We ran PBEsol ΔSCF on r²SCAN+rVV10 geometries on a surface Si atom (bonded to 2 Si and 4 Ti, and to Si of the adsorbate; 0.1 Å below the adsorbate-free surface's top heavy atom) beside reacted trisilylamine (split into H8NSi3 (on Si and Ti) and H (on Si and Ti)) on clean C54-TiSi₂(001) (coverage 0.64 per nm²) (remark: its lab check passed, but had no case like this; the thin slab distorts; the surface is metastable, as it has a lower form; other products may be lower) and found that its Si 2p3/2 binding energy (referenced to the Fermi level, calibrated to one measured line) is 99.31 eV and its XPS chemical shift of Si 2p3/2 from the substrate component is 0.16 eV.
When ethanethiol adsorbed on bare W(110) slab (1.13 nm² cell) is calculated with rev-vdW-DF2//r²SCAN+rVV10 (remark: this method missed its lab check on desorption), the E_ads of the molecule (negative = bound) is -1.74 eV.
We ran r²SCAN+rVV10//rev-vdW-DF2 on the reaction between surface-bound Ta(NH)Cl₄ and one hydrogen adatom to give Ta(NH)Cl₃ and HCl, both adsorbed, on the N-terminated (101̄1) face of epsilon-phase TaN (remark: the same calculation in rev-vdW-DF2 missed its lab check; a bond is so stretched that an adsorbate may be little more than its pieces; the barrier may be far too high, as the path may not begin at the reactant's lowest pose; only an estimate, as no saddle converged; a reactant or product has no intact minimum) and found that its activation energy E_a (reference: reactants adsorbed separately) is 2.56 eV.
When carbon on the oxygen site in alpha-quartz SiO₂ (charge 0, spin 1, about C1 symmetry, nucleus: O with 2 Si at 1.61 to 1.62 Å, 2.78 Å from the atom with the most spin) is calculated with r²SCAN on HSE06 geometries, the ¹⁷O quadrupole coupling constant is -4.90 MHz and the site spin magnetisation (Voronoi-cell integration) is 0.040 electrons.
We ran ωB97M(2)//PBE0-D3(BJ) on the gas-phase reaction [Sc(NCO)3]2 → 2 Sc(NCO)3 (remark: not checked against measurements) and found that its ΔH_diss(298 K) is 234.9 kJ mol⁻¹.
When an O atom (bonded to 2 In and 2 Zn; 2.63 Å from the defect) at interstitial H (charge -1; as H on metal; nearest metals Zn at 1.9 Å, In at 2.0 Å, In at 2.2 Å, Zn at 3.2 Å and Ga at 3.3 Å) in amorphous 5:1:6 indium-gallium-zinc oxide is calculated with HSE06 on r²SCAN geometries (remark: such values missed their lab check; a learned potential made the glass; usually not the lowest form at this charge), the ¹⁷O C_Q is -3.87 MHz.
When the initially clean α-MoO₃(010) surface after adsorption of 1.5 HF molecules per nm² (1.29 nm² cell) is calculated with r²SCAN+rVV10 (remark: the slab may be too thin), the valence band edge of the top half of the slab, referenced to the vacuum level is -8.89 eV and the lowest empty level of the top half of the slab, measured from vacuum is -6.57 eV.
When an In atom (bonded to 5 O; to 6 O without the defect; 2.27 Å from the defect) at an O vacancy (charge 0; the missing O was bonded to 2 In, 1 Ga and 1 Zn; nearest metals Zn at 1.5 Å, Ga at 1.6 Å, In at 2.3 Å, In at 2.6 Å and Zn at 3.8 Å) in underdense amorphous InGaZnO₄ of density 5.53 g/cm³ is calculated with LAK on r²SCAN geometries (remark: such values missed their lab check, which had only other elements; a learned potential made the glass), the ¹¹⁵In NQCC (C_Q) is 129 MHz.
When a shorted capacitor of tetragonal (P4mm) BaTiO3 (001) between Pt(001) electrodes (21 cation planes thick, ending in BaO, fcc Pt strained to fit the film, abrupt single-domain model, planes counted from the interface that the polarization points away from) is calculated with r²SCAN+rVV10 (remark: not checked against measurements), the mean QTAIM charge of the cations in cation plane 7 is 1.56 e, the mean QTAIM charge of the cations in cation plane 8 is 2.28 e, the mean QTAIM charge of the cations in cation plane 9 is 1.56 e, the mean QTAIM charge of the cations in cation plane 10 is 2.28 e, the mean QTAIM charge of the cations in cation plane 11 is 1.56 e and the mean QTAIM charge of the cations in cation plane 12 is 2.28 e.
We ran RPBE//rev-vdW-DF2 on Al(CH₃)₃Cl adsorbed on the Ru (0001) facet (remark: the same calculation in rev-vdW-DF2 missed its lab check; a bond is so stretched that an adsorbate may be little more than its pieces; some starts fell apart, so it may be short-lived) and found that its E_form using solid Al and CH₄, HCl and H₂ gases as references is 0.23 eV.
We ran r²SCAN on As on O's site in cubic Sc2O3 [Ia-3] and found that its unpaired electron count at charge +5 is 0.0, its unpaired electron count at charge +4 is 1, its unpaired electron count at charge +3 is 0.0, its unpaired electron count at charge +1 is 0.0, its unpaired electron count at charge -1 is 0.0 and its local magnetic moment on the As atom in charge state +4, within its PAW sphere is 0.32 Bohr magnetons.
We ran PBEsol on HSE06 geometries on the mean line of the regular Ga atoms inside the Al0.25Ga0.75N in a stack of pseudomorphic Al0.25Ga0.75N on GaN(0001) (remark: one small model of the interface; the alloy is an ordered stand-in) and found that its site-to-site standard deviation of the initial-state Ga 2p binding energy shift is 0.02 eV.